When Rb2HgH4 (space group Fddd) is calculated with r²SCAN, the formation energy from the elements is -0.14 eV atom⁻¹. We ran r²SCAN+U on Y<sub>3</sub>Bi<sub>5</sub>O<sub>12</sub> (space group P2<sub>1</sub>2<sub>1</sub>2<sub>1</sub>, #19) and found that its net magnetic moment μ is 0.00 μB/atom. We ran r²SCAN on Ba<sub>5</sub>SrMg<sub>2</sub>Si<sub>4</sub>O<sub>16</sub> (space group C2, #5) and found that its optical dielectric constant calculated with r2SCAN is 3.22. We ran r²SCAN+rVV10 on CsTaWN<sub>4</sub> (space group R-3m, #166) and found that its theoretical density is 6.05 g cm⁻³, its energy above the lowest-energy combination of other phases is 46 meV/atom and its E<sub>coh</sub> is 6.11 eV atom⁻¹. We ran r²SCAN+rVV10 on CsV<sub>6</sub>Sb<sub>6</sub> (space group C2/m, #12) and found that its formation energy from the elements is -0.33 eV atom⁻¹. We ran r²SCAN on Na<sub>3</sub>Ga<sub>3</sub>SiSe<sub>8</sub> (space group P4/nbm, #125) and found that its bulk modulus K is 24 GPa. We ran r²SCAN+rVV10 on Mg<sub>2</sub>CdTe<sub>3</sub> (space group Pnnm, #58) and found that its calculated electronic band gap is 2.37 eV. When Sr<sub>8</sub>Hf<sub>3</sub>Ge<sub>5</sub>O<sub>24</sub> (space group I4/mmm, #139) is calculated with an optimally tuned hybrid with spin-orbit coupling, the calculated electronic band gap is 5.75 eV.